Computed values

* orthorhombic NbTi2B4 [Imm2]: a learned potential, quasi-harmonic to first order, on a structure that the potential relaxed and DFT didn't MLIP-predicted CLTE at room temperature, averaged over the three axes 5.1 10⁻⁶/K, mean linear thermal expansion coefficient from 300 to 1000 K predicted by a machine-learning potential 6.7 10⁻⁶/K, mean Grüneisen constant at room temperature using a machine-learned force field 1.35, thermal pressure coefficient αK_T at room temperature (MLIP) 3.72 MPa/K, a-axis CTE at room temperature (MLIP) 4.4 10⁻⁶/K, MLIP-predicted axial thermal expansion coefficient α_b at room temperature 6.1 10⁻⁶/K